At the r²SCAN+U level, Fe3(SO4)4·2H2O in P21/c, no. 14 shows a bulk modulus of 57 GPa.
At the a photovoltaic cell's simulation (drift-diffusion, with G0W0's gap and AMSET on r²SCAN's bands) level, GeP2S6 in R3 (light: sun, lifetime: 1, gap: G0W0, bands: semilocal) shows a PCE under solar illumination of 10.48 %, a Voc under sunlight of 1.18 V, a short-circuit photocurrent normalised to incident solar power of 108 mA/W and a fill factor under solar illumination of 82 %.
According to PBEsol+DMFT at 600 K with a fixed double counting, paramagnetic, Ga6Mn5 in C2/m, no. 12 has a DMFT gap in the paramagnetic phase of 0.0 eV, a largest equal-time local moment along one axis in DMFT of 3.32 Bohr magnetons and a long-time μ_loc (DMFT) of 3.08 Bohr magnetons.
According to a test of r²SCAN's magnetic order (no splitting calculated), pyrochlore In2Mn2O7 (remark: not an altermagnet) has a HSE06-calculated average altermagnetic (AM) splitting of opposite-spin bands of 0.000 eV.
According to HSE06, alpha-boron suboxide has a calculated energy band gap of 2.81 eV.
According to r²SCAN, an IrSc3C4(110) slab in C2/m, no. 12 has a surface energy γ of 1.60 J/m2.
According to r²SCAN, Cu4TlS3 in P4/mmm, no. 123 has a bulk modulus of 56 GPa.
At the r²SCAN level, YMn2GeC in Cmcm shows a maximum on-site magnetic moment of 2.50 Bohr magnetons, a saturation magnetization of 0.00 T, an abs(P(EF)) of 0.00 % and an energy by which FM order is favored over the best competing order of -86 meV per magnetic atom.
According to HSE06, Ca3GeN3 in R-3, no. 148 has a calculated Eg^dir of 1.67 eV.
According to r²SCAN, ReO3-type scandium fluoride has a G of 44 GPa and a Young's modulus of 115 GPa.
According to r²SCAN+rVV10, Bi8Se3 in R-3m, no. 166 has a cell volume per atom of 32.5 Å³ per atom.
At the r²SCAN level, BaCa2MgSi2O8 in P-3 shows a bulk modulus of 115 GPa.
According to G0W0@r²SCAN, before the exciton, GaGeO3 in P-31m has a calculated Eg (G0W0, no excitonic correction) of 4.76 eV.
At the PBEsol+DMFT at 600 K, paramagnetic level, ZrNi2O4 in Fd-3m, no. 227 shows a largest equal-time local moment along one axis in DMFT of 1.91 Bohr magnetons, a largest dynamically screened local magnetic moment along a single axis in the paramagnetic phase (DMFT) of 1.87 Bohr magnetons and a DMFT band gap in the paramagnetic phase of 4.84 eV.
At the evGW0 from r²SCAN level, Ga2HgO4 in Fd-3m, no. 227 shows a lowest direct quasiparticle bandgap at the evGW₀ level of 2.63 eV.
According to r²SCAN, Ti6In2O in C2/m has a theoretical density of 6.03 g/cc, a signed distance to the hull of all other phases (positive above) of -27 meV atom⁻¹, a cohesive energy of 4.81 eV atom⁻¹ and a total density of states (TDOS) at EF of 0.47 per eV per atom.